Calculated properties

reaction between surface-bound H2O and one bromine adatom that leaves HBr and OH adsorbed on the Si-terminated (10-11) face of hexagonal MoSi2
functional: harmonic transition-state theory on RPBE//rev-vdW-DF2
log10(k_rev/s⁻¹) at 300 °C, per site at unit coverages: 9.5

HCOOH* → HCO* + OH* on CH2CHCH2-precovered Mo(110) (2.7 CH2CHCH2/nm²), supercell area of 1.12 nm²
functional: harmonic transition-state theory on rev-vdW-DF2
remark: this method missed its lab check on clean surfaces' barriers; may be too fast, as any rise to the separated fragments isn't counted
log10(k_rev/s⁻¹) at 300 °C, per site at unit coverages: -2.9

dissociation of adsorbed AlF2I into adsorbed AlF2 and I on the Al/Ir-terminated IrAl(110) surface
functional: harmonic transition-state theory on r2SCAN+rVV10//rev-vdW-DF2
remark: the same calculation in rev-vdW-DF2 missed its lab check on barriers; DFT didn't follow the whole path
log10(k_rev/s⁻¹) at 300 °C, per site at unit coverages: 8.3
log10 of the fraction of gas-phase collisions with the surface that lead to reaction at 300 °C: 0.0

reaction TiCpCl3* + Si* → TiCpCl2* + SiCl* on Si-terminated C49-TiSi2(021) (axes a < c < b)
functional: harmonic transition-state theory on optB88-vdW//rev-vdW-DF2
remark: the same calculation in rev-vdW-DF2 missed its lab check on barriers; the surface itself rearranges; a lower path, on which other bonds change too, may exist; the barrier may be too low, as DFT didn't follow the whole path
log10(k_rev/s⁻¹) at 300 °C, per site at unit coverages: -4.5

elementary step CoCl2* + SiI3* → CoCl* + SiClI3* on Co/Si-terminated CoSi(100)
functional: harmonic transition-state theory on RPBE//rev-vdW-DF2
remark: an adsorbate has partly split; only an estimate, as no saddle converged; further bonds break past the saddle
log10(k_rev/s⁻¹) at 300 °C, per site at unit coverages: 12.3

the reaction cyclo[CH(SiI3)CHCHCHCH]* → cyclo[CH(SiI2)CHCHCHCH]* + I* on Si-terminated NbSi2(10-12)
functional: harmonic transition-state theory on optB88-vdW//rev-vdW-DF2
remark: the same calculation in rev-vdW-DF2 missed its lab check on barriers; a bond is so stretched that an adsorbate may be little more than its pieces; the surface itself rearranges; the barrier may be too low, as DFT didn't follow the whole path
log10(k_rev/s⁻¹) at 300 °C, per site at unit coverages: -4.6

*CH2CH2I → *C2H4 + *I over Ru(0001)
functional: harmonic transition-state theory on RPBE//rev-vdW-DF2
remark: no saddle, as the path falls straight to the products; a reactant or product has no intact minimum
log10(k_rev/s⁻¹) at 300 °C, per site at unit coverages: -3.3

the reaction CH2* → CH* + H* on Si-terminated TaSi2(10-12)
functional: harmonic transition-state theory on rev-vdW-DF2
remark: this method missed its lab check on barriers
log10(k_rev/s⁻¹) at 300 °C, per site at unit coverages: 7.3

the reaction AlH(CH3)2I* + Cu* → AlH(CH3)I* + Cu(CH3)* on Al-terminated θ-CuAl2(001)
functional: harmonic transition-state theory on rev-vdW-DF2
remark: this method missed its lab check on barriers; the saddle is only one stage's, and another may be higher; DFT didn't follow the whole path
log10(k_rev/s⁻¹) at 300 °C, per site at unit coverages: 6.1

Al-terminated γ-TiAl(110) surface reaction TiI4* + Al(CH3CH(CH2)CH3)3* → TiI3* + Al(CH3CH(CH2)CH3)3I*
functional: harmonic transition-state theory on r2SCAN+rVV10//rev-vdW-DF2
remark: the same calculation in rev-vdW-DF2 missed its lab check on barriers; the energy of spin polarization is rev-vdW-DF2's; the program warned about an electronic state; close to its periodic image, so may depend on the cell's size; only an estimate, as no saddle converged; the slab's lower magnetic state isn't used
log10(k_rev/s⁻¹) at 300 °C, per site at unit coverages: -0.8

cyclo[CH2CH2CH2CH2CHCH]* → cyclo[CH2CH2CH2CHCHCH]* + H* on N/Ti-terminated TiN(100)
functional: harmonic transition-state theory on RPBE//rev-vdW-DF2
log10(k_rev/s⁻¹) at 300 °C, per site at unit coverages: 6.9
log10 of the fraction of gas-phase collisions with the surface that lead to reaction at 300 °C: -19.9

Mo(C6H6)(NH3)_ads → Mo(C6H6)_ads + NH3_ads on Mo2N(001) (β phase, Mo/N surface termination)
functional: harmonic transition-state theory on rev-vdW-DF2
remark: this method missed its lab check on barriers; the program warned about an electronic state
log10(k_rev/s⁻¹) at 300 °C, per site at unit coverages: 5.7

the reaction Al(CH3CH(CH2)CH3)2(iPr-amd)* → Al(CH3CH(CH2)CH3)2* + iPr-amd* on Al/Co-terminated CoAl(110), iPr-amd: N,N'-diisopropylacetamidinate
functional: harmonic transition-state theory on RPBE//rev-vdW-DF2
log10(k_rev/s⁻¹) at 300 °C, per site at unit coverages: 4.6
log10 of the fraction of gas-phase collisions with the surface that lead to reaction at 300 °C: -26.0

surface reaction Si3H8(a) → SiH3SiH2(a) + SiH3(a) on ZrSi2(021) terminated by Si (cell with c < a < b)
functional: harmonic transition-state theory on r2SCAN+rVV10//rev-vdW-DF2
remark: the same calculation in rev-vdW-DF2 missed its lab check on barriers; the saddle is mainly another motion than the bond's breaking
log10(k_rev/s⁻¹) at 300 °C, per site at unit coverages: -4.3
log10 of the fraction of gas-phase collisions with the surface that lead to reaction at 300 °C: -0.2

reaction Ti(N(CH3)2)3(Cp)* → Ti(CH3NCH2)(N(CH3)2)2(Cp)* + H* on Al-terminated Al3Ti(110)
functional: harmonic transition-state theory on RPBE//rev-vdW-DF2
log10(k_rev/s⁻¹) at 300 °C, per site at unit coverages: 8.7
log10 of the fraction of gas-phase collisions with the surface that lead to reaction at 300 °C: -27.1

reaction Rh(CO)* → Rh* + CO* on Rh(111) precovered with 9.9 AlCl per nm², supercell area of 1.01 nm²
functional: harmonic transition-state theory on optB88-vdW//rev-vdW-DF2
remark: the same calculation in rev-vdW-DF2 missed its lab check on clean surfaces' barriers; the layer rearranges into a higher form than its reference, and a lower one may exist; an adsorbed state may be short-lived
log10(k_rev/s⁻¹) at 300 °C, per site at unit coverages: 10.7

breakdown of CH2C already adsorbed on Ni/Si-terminated NiSi(111) into CH2* and adsorbed C
functional: harmonic transition-state theory on RPBE//rev-vdW-DF2
remark: the surface itself rearranges; the saddle has no imaginary mode on a rigid slab
log10(k_rev/s⁻¹) at 300 °C, per site at unit coverages: -3.0

the reaction NH3* + Cl* → NH2* + HCl* on Si-terminated CoSi2(111)
functional: harmonic transition-state theory on rev-vdW-DF2
remark: this method missed its lab check on barriers
log10(k_rev/s⁻¹) at 300 °C, per site at unit coverages: 9.7

SiF_ads + H_ads -> HF_ads + Si_ads on t-WSi2(112) (Si-terminated)
functional: harmonic transition-state theory on r2SCAN+rVV10//rev-vdW-DF2
remark: the same calculation in rev-vdW-DF2 missed its lab check on barriers
log10(k_rev/s⁻¹) at 300 °C, per site at unit coverages: 6.2

*WOBr4 → *WOBr3 + *Br over W(110)
functional: harmonic transition-state theory on optB88-vdW//rev-vdW-DF2
remark: the same calculation in rev-vdW-DF2 missed its lab check on barriers; a bond is so stretched that an adsorbate may be little more than its pieces; no saddle, as the path falls straight to the products; a reactant or product has no intact minimum
log10(k_rev/s⁻¹) at 300 °C, per site at unit coverages: 3.0

the reaction IrCp(CO)2* + O* → IrCp(CO)* + CO2* on Ir(211)
functional: harmonic transition-state theory on RPBE//rev-vdW-DF2
remark: a lower path, on which other bonds change too, may exist; only an estimate, as no saddle converged
log10(k_rev/s⁻¹) at 300 °C, per site at unit coverages: -0.7

the reaction Al(Me-amd)Cl2* → Al(Me-amd)Cl* + Cl* on Al/Ni-terminated NiAl(110), Me-amd: N,N'-dimethylacetamidinate
functional: harmonic transition-state theory on RPBE//rev-vdW-DF2
remark: the saddle has no imaginary mode on a rigid slab; close to its periodic image, so may depend on the cell's size; DFT didn't follow the whole path
log10(k_rev/s⁻¹) at 300 °C, per site at unit coverages: 13.1
log10 of the fraction of gas-phase collisions with the surface that lead to reaction at 300 °C: -9.1

reaction SiCl2I(a) → SiClI(a) + Cl(a) on δ-Ni2Si(100), Ni termination, b < a < c axis convention
functional: harmonic transition-state theory on RPBE//rev-vdW-DF2
remark: an adsorbate has partly split
log10(k_rev/s⁻¹) at 300 °C, per site at unit coverages: 7.9

*Al(C2H5)2 + *Ta(CH3)3Cl2 → *Al(C2H5)2Cl + *Ta(CH3)3Cl on Al-terminated Al3Ta(110)
functional: harmonic transition-state theory on r2SCAN+rVV10//rev-vdW-DF2
remark: the same calculation in rev-vdW-DF2 missed its lab check on barriers
log10(k_rev/s⁻¹) at 300 °C, per site at unit coverages: -4.2

surface reaction Co(acac)2(ads) → Co(acac)(ads) + acac(ads) on Co(0001), acac: acetylacetonate
functional: harmonic transition-state theory on RPBE//rev-vdW-DF2
remark: it probably has a faster way to split; only an estimate, as no saddle converged
log10(k_rev/s⁻¹) at 300 °C, per site at unit coverages: -1.1
log10 of the fraction of gas-phase collisions with the surface that lead to reaction at 300 °C: -31.7

elementary step AlH(CH3)2Cl* + RhCl2* → AlH(CH3)Cl* + Rh(CH3)Cl2* on Al/Rh-terminated RhAl(110)
functional: harmonic transition-state theory on r2SCAN+rVV10//rev-vdW-DF2
remark: the same calculation in rev-vdW-DF2 missed its lab check on barriers; the barrier may be far too high, as the path may not begin at the reactant's lowest pose
log10(k_rev/s⁻¹) at 300 °C, per site at unit coverages: 3.9

*Al(CH3)3Cl + *RuCl(CO)3 → *Ru(CH3)Cl(CO)3 + *Al(CH3)2Cl on Al-terminated RuAl(100)
functional: harmonic transition-state theory on RPBE//rev-vdW-DF2
log10(k_rev/s⁻¹) at 300 °C, per site at unit coverages: 5.3